When a Si atom (bonded to 3 H and Si; 1.5 Å above the adsorbate-free surface's top heavy atom) of intact adsorbed Si2H6 on fluorinated monoclinic HfO2(-111), with 18.3 F per nm² (coverage 0.76 per nm²) is calculated with HSE06 ΔSCF on r²SCAN+rVV10 geometries (remark: not checked against measurements; the surface is metastable, as it has a lower form), the Si 2p3/2 CLS vs. the Si site with 3 H and one Si as bonded neighbors in gas-phase Si2H6 is 0.10 eV.
When one impact of a neutral 50 eV Ar atom on p(2×1)-O/Mo(110) with O at 0.5 ML in 3-fold hollow sites (incident along the normal, on a line that passes 0.72 Å from O 1.1 Å above the top and 0.97 Å from Mo 0.1 Å below the top, slab at 0 K, depths below the host's highest atom, negative above it) is calculated with r²SCAN molecular dynamics (remark: one trajectory, not a mean), the kinetic energy of the substrate at t = 0.8 fs is 0.00 eV, the kinetic energy of the substrate at t = 5 fs is 0.00 eV, the kinetic energy of the substrate at t = 9.2 fs is 0.03 eV, the kinetic energy of the substrate at t = 13.6 fs is 1.02 eV, the kinetic energy of the substrate at t = 18.5 fs is 6.22 eV and the kinetic energy of the substrate at t = 26 fs is 12.73 eV.
When an O atom (bonded to 2 Ga and 2 Zn at 1.84 to 2.16 Å) in a-InGaZnO (In:Ga:Zn = 1:3:2) (defect-free, quenched sample 6) is calculated with r2SCAN meta-GGA (remark: such values missed their lab check; a learned potential made the glass), the ¹⁷O quadrupole coupling constant (C_Q) is -2.78 MHz and the quadrupole asymmetry parameter η is 0.85.
When the bimolecular gas-phase exchange SiHCl(CH2CH3)2 + Zn(C2H5)2 → SiH(CH2CH3)3 + Zn(C2H5)Cl is calculated with ωB97X-D3(BJ), the ΔS‡ (298 K, 1 bar, singlet path, vs. separated reactants) is -207.9 J/(mol K) and the ZPE contribution to ΔH‡ relative to the separated reactants on the singlet surface is 4.1 kJ mol⁻¹.
When an O atom (bonded to 2 In and 1 Zn; 3.59 Å from the defect) at an O vacancy (charge 0; the missing O was bonded to 1 In and 3 Zn; nearest metals In at 1.8 Å, Zn at 1.9 Å, Zn at 2.1 Å, Zn at 2.7 Å and Zn at 3.7 Å) in a-InGaZnO (In:Ga:Zn = 5:1:6) is calculated with r2SCAN meta-GGA (remark: not checked against measurements; a learned potential made the glass; with the core hole its sign may differ), the initial-state oxygen 1s core-electron binding energy minus its mean value in the film without defects is 0.25 eV and the initial-state O 1s core-level binding energy shift relative to the same atom in the defect-free structure is 0.30 eV.
When the N-Zr pair (N_O–Zr_Al) in α-Al2O3 in R-3c, #167 (charge +1, spin 1/2, about C1 symmetry) is calculated with DD-PBE0 on HSE06 geometries, the integrated spin density summed over all Al sites is 0.01 electrons, the integrated spin density summed over all N sites is 0.83 electrons, the integrated spin density summed over all O sites is 0.14 electrons and the integrated spin density summed over all Zr sites is 0.02 electrons.
When V_O near the SiO2/Si0.5Ge0.5(001) interface, Si0.5Ge0.5 strained to Si (5.7 Å into the amorphous SiO2 from interface 1, total charge 0, reaction: Si-Si + a free H atom → Si• + H-Si, or a bridge of H) is calculated with r²SCAN+rVV10 (remark: one path at one site in one model; not checked against measurements), the reverse barrier is 1.66 eV.
When an O atom (bonded to 2 Hf at 1.94 to 1.97 Å with an angle of 110°; 3.3 Å from the defect's centre; 1.3 Å into the amorphous HfO2 from the interface) at an O vacancy (charge 0; 4.2 Å into the amorphous HfO2 from the interface) in a stack of amorphous HfO2/monolayer WSe2 stack is calculated with HSE06 on HSE06+D3(BJ) geometries (remark: one small model of the interface), the ground-state IAO charge of O is -0.75 e.